Computed values

Crystal & Symmetry & System & Functional & Surface energy per unit area [J m⁻²] \\
\hline
tellurium(IV) oxide (TeO$_{2}$) & C2 & (100) facet, O termination above Te & r²SCAN & 0.35 \\
Cu2Mg7O9 & P-1 & (1-21) surface, ending in 2 O over Cu2Mg7O5 & r²SCAN & 0.80 \\
BaIn$_{2}$P$_{2}$ & P2$_{1}$/m & (001) facet, Ba termination above In & r²SCAN+rVV10 & 0.58 \\
Sr2GdO4 & Pbam & (101) surface, ending in O over O & r²SCAN & 0.91 \\
LaMn2Si2B & P4/mmm & (100) surface, ending in half a plane of MnSi2 over LaMnB & r²SCAN & 1.65 \\
Au2(SeO3)2(SeO4) & Cmc21 & (010) surface, ending in Au2Se2O4 over Se & r²SCAN+rVV10 & 0.78 \\
MgPd$_{5}$ & Cmmm & (010) facet, 2 Pd termination above MgPd & r²SCAN & 1.66 \\
MAX-phase niobium gallium carbide & - & (10$\bar{1}$0) facet, half a plane of C termination above Nb$_{2}$Ga & r²SCAN & 2.53 \\
L12-ordered CuAu$_{3}$ & - & (110) facet, half a plane of Au termination above CuAu & r²SCAN & 1.15 \\
ThSiTe & I4/mmm & (001) surface, ending in Te over Th & r²SCAN+rVV10 & 0.38 \\
La2TeF4 & R-3m & (10-11) surface, ending in F over La & r²SCAN & 0.56 \\
Ag$_{6}$PtF$_{12}$ & R$\bar{3}$ & (11$\bar{2}$0) facet, Ag termination above F, F, Ag and 2 F & r²SCAN & 0.31 \\
Ag$_{6}$MnF$_{12}$ & R$\bar{3}$ & (10$\bar{1}$1) facet, F termination above Ag, F and Ag & r²SCAN & 0.35 \\
BaSrSn & Pnma & (001) facet, Ba termination above Sn & r²SCAN & 0.53 \\
Ba$_{3}$Cu$_{2}$Ag$_{4}$ & C2/m & (010) facet, Ba$_{3}$Cu$_{2}$Ag$_{4}$ termination above Ba$_{3}$Cu$_{2}$Ag$_{4}$ & r²SCAN & 0.68 \\
Tb$_{2}$Ni$_{2}$In & Cmmm & (001) facet, half a plane of Tb termination above Ni$_{2}$In & r²SCAN & 1.54 \\
praseodymium(II) oxide (PrO) & Fm$\bar{3}$m & (100) facet, PrO termination above PrO & r²SCAN & 0.86 \\
rock-salt yttrium(III) nitride & Fm$\bar{3}$m & (110) facet, half a plane of YN termination above YN & r²SCAN & 1.74 \\
PrPS$_{4}$ & I4$_{1}$/acd & (213) facet, S (out of PS) termination above 2 S (out of Pr$_{2}$S$_{2}$), S (out of 3 S), 2 S (out of 3 S), 2 Pr (out of Pr$_{2}$S$_{2}$), P (out of PS) and P$_{3}$S$_{3}$ & r²SCAN & 0.34 \\
MoPt$_{3}$Si$_{4}$ & Pnma & (101) facet, Pt (out of Pt$_{2}$Si) termination above PtSi (out of Pt$_{2}$Si) and Pt$_{2}$Si$_{2}$ & r²SCAN & 2.04 \\
Ba$_{6}$PdCu & P$\bar{3}$1c & (0001) facet, half a plane of Cu termination above 3 Ba & r²SCAN & 0.40 \\
AuBe$_{12}$ & I4/mmm & (110) facet, half a plane of Be termination above 2 Be and 2 Be & r²SCAN & 1.67 \\
ZrGeSb & P4/nmm & (100) facet, ZrGeSb termination above ZrGeSb & r²SCAN & 1.35 \\
TaNb$_{2}$Ir & P4$_{2}$/mmc & (101) facet, half a plane of Nb termination above TaNb & r²SCAN & 3.07 \\
Zr$_{4}$Co$_{2}$In$_{4}$Sn & P2/m & (100) facet, half a plane of Sn termination above In & r²SCAN & 1.18 \\
cobalt diantimonide (CoSb$_{2}$) & Pnnm & (101) facet, Sb termination above Co & r²SCAN & 0.88 \\
ZnSiSb$_{2}$ & I$\bar{4}$2d & (001) facet, half a plane of Sb termination above ZnSi & r²SCAN+rVV10 & 0.89 \\
GaCrSnO$_{6}$ & P4$_{2}$nm & (110) facet, O termination above 2 O & r²SCAN & 0.72 \\
HoB2 & P6/mmm & (10-10) surface, ending in half a plane of Ho over B & r²SCAN & 2.48 \\
monoclinic germanium monoarsenide & - & (20$\bar{1}$) facet, As termination above 2 As & r²SCAN+rVV10 & 0.17 \\
florenskyite (TiFeP) & - & (001) facet, Ti termination above P & r²SCAN & 2.29 \\
LaPd & Cmcm & (001) surface, ending in LaPd over LaPd & r²SCAN & 1.02 \\